Task: estimate the DFT-r2SCAN result for Zn₂PtSrGe [Imm2].
Answer: Sr-4d N(EF) per eV per Sr atom 0.66, Pt-5d N(EF) per eV per Pt atom 0.37, Zn-3d N(EF) per eV per Zn atom 0.013, Ge-4s N(EF) per eV per Ge atom 0.047 and Ge-4p N(EF) per eV per Ge atom 0.62